Calculated properties

As dangling-bond defect (Ga2In back-bonded) in the near-interface region of the Al₂O₃/In₀.₅Ga₀.₅As(110) stack, 1.0 Å into the In0.5Ga0.5As from interface 1, the upper (110) face of In0.5Ga0.5As against Al2O3, total charge 0, reaction: As• + H2O → As-OH + H; r2SCAN (remark: one path at one site in one model; the released atom ends up bonded, not free; an end point may not be fully relaxed; the path dips below its start; not checked against measurements); energy of the reaction-path starting point relative to the neutral dangling bond and H₂O at infinite separation: -0.13 eV